{"formula": "iodotrifluoromethane(112)", "sg": "No. 64", "xc": "r²SCAN+rVV10", "E_surf [J m⁻²]": 0.09}
{"formula": "YAlSe3", "sg": "Pnma", "xc": "r²SCAN with the gap of HSE06, with independent particles", "max. principal RI (λ = 1550 nm)": 3.06}
{"formula": "PbCl2-type calcium difluoride", "xc": "DFT (r2SCAN)", "r2SCAN-calculated ε_inf": 2.33, "expt.": "CaF2 (Fm-3m): electronic permittivity = 2.05"}
{"formula": "AgMg2GaTe4", "sg": "I-4", "xc": "DFT (r2SCAN)", "calculated density [g/cm^3]": 4.74, "energy relative to competing phases [meV atom⁻¹]": 21, "cohesive energy [eV/atom]": 2.95}
{"formula": "Sc2ZrAg", "sg": "No. 225", "xc": "DFT (LDA)", "magnetic moment per atom [Bohr magnetons per atom]": 0.47}
{"formula": "Ni5Os2", "sg": "C2/c", "case": "(010) surface, no spin", "xc": "DFT (r2SCAN)", "electron work function [eV]": 5.19}
{"formula": "Cs2KMoCl6", "sg": "Fm-3m", "xc": "hybrid DFT (HSE06)", "birefringence at 193 nm from the HSE06 band structure": 0.018, "index of refraction at λ = 193 nm (HSE06)": 1.99}
{"formula": "gadolinium molybdate", "sg": "No. 15", "xc": "an independent-particle absorption spectrum (r²SCAN, shifted to HSE06's gap)", "theoretical absorption onset relative to the band gap [eV]": 0.13, "birefringence Δn at 589 nm": 0.101, "index of refraction n for 589 nm light": 2.18, "expt.": "Gd2Mo3O12 (phase not stated): refractive index = 1.9102 (at 532.1 nm, greatest principal value)"}
{"formula": "YCr(BO3)2", "sg": "No. 148", "xc": "r²SCAN+U", "mean free path at which the normalized cumulative κph reaches 0.5 at room temperature in r²SCAN+U BTE calculations [nm]": 62.3, "Γ_4ph/Γ_total of heat-carrying phonons at room temperature (r2SCAN+U, BTE) [%]": 4.3}
{"formula": "CaZn2F6", "sg": "No. 162", "xc": "DFT (r2SCAN)", "phononic thermal conductivity κph parallel to the crystallographic a axis at room temperature from the BTE at the r2SCAN level [W/m·K]": 5.65, "κL along b at room temperature (r2SCAN, phonon BTE) [W/m·K]": 5.65, "κL along c at room temperature (r2SCAN-BTE) [W/m·K]": 4.16, "mean free path above which phonons carry half of the heat at room temperature (Boltzmann transport, r²SCAN) [nm]": 19.5, "Tr(κL)/3 of the isotopically pure material at room temperature (BTE, r2SCAN functional) [W/m·K]": 5.19, "four-phonon scattering fraction for heat-carrying modes at room temperature from the Boltzmann transport equation with r2SCAN [%]": 8.6}
{"formula": "BaNd2Mn2O7", "sg": "No. 139", "xc": "DFT (r2SCAN)", "shear modulus [GPa]": 81, "Young's modulus of elasticity [GPa]": 208}
{"formula": "SrZnSbF", "sg": "No. 129", "xc": "DFT (r2SCAN)", "bulk modulus B [GPa]": 51}